Calculated properties

W2S3Se (P-6m2) (P-6m2 order with 20% unlike pairs) was studied in GFN1-xTB (tight binding) (remark: doubtful: it relaxed to a cell whose proportions differ from the given one's by over 8%), where its energy relative to the P-3m1 order with 20% unlike pairs equals 0.847 meV/atom.

Within LDA, AlNbO₄ (P4̄m2, no. 115) (at 10 GPa) (remark: doubtful) is found to have a hole mass (harmonic mean over directions) of 1.051 m_e.

Within PBEsol, Al₂CS (R3m, no. 160) (-0.5% uniaxial strain along [1-100]) is found to have a calculated band gap of 0.72 eV.

Al3B3N4Sb2 (Amm2) was studied in PBE+D3(BJ), where its volume equals 13.5 Å³/atom.

Within PBEsol, Nb₂O₆PbSn (P4/mmm, no. 123) (+0.8% biaxial strain in the (100) plane) (remark: doubtful) is found to have an energy relative to the unstrained cell of 1.804 meV/atom.

Within GFN1-xTB (tight binding), AsGa₂In₂N₃ (Pmm2, no. 25) (+1.5% biaxial strain in the (100) plane) is found to have an energy relative to the unstrained cell of 3.388 meV/atom and a mean in-plane stress, positive in tension of 2.115 GPa.

Within PBE, MgZnSe2 (P3m1) (remark: without LO-TO splitting) is found to have a top optical phonon of 311 cm-1.

O₅WZr (Pm, no. 6) was studied in PBEsol (remark: doubtful), where its mean electron mass equals 0.64 m_e.

Within r2SCAN, Al₂FeO₆Sb (R3, no. 146) is found to have a largest spin moment on one atom of 4.060 μB.

ordered Ga₀.₅In₁.₅O₃ (R3, no. 146) (on the lattice of ScIn3O6) was studied in PBEsol, where its mean distance to the nearest neighbour equals 2.083 Å and its mean distance from the Ga site to its 6 nearest neighbours equals 2.061 Å.

Within PBE, ZrSi2O6 (C222) is found to have an energy of formation of -2.95 eV/atom.

Within PBE+U, Al₂CoCrO₆ (R3, no. 146) is found to have an energy of formation of -2.61 eV/atom.